Computed values

formula	symmetry	method	result
MnFeRu6	Cmcm	PBEsol	calculated density 11.67 g/cc; DOS at the Fermi level 0.89 per eV per atom
Zr6CuPb	Fm-3m, no. 225	r2SCAN	calculated density 7.94 g/cc; E_coh per atom 5.21 eV atom⁻¹; DOS at the Fermi level 0.69 per eV per atom
NaAgO2	Cmcm, no. 63	r²SCAN+rVV10	calculated density 4.86 g/cc; E_hull (compound itself excluded from the hull) 86 meV per atom; E_coh per atom 3.26 eV atom⁻¹
Si4ON4	Pmm2, no. 25	r2SCAN	calculated density 2.75 g/cc; E_hull (compound itself excluded from the hull) 98 meV per atom; E_coh per atom 5.94 eV atom⁻¹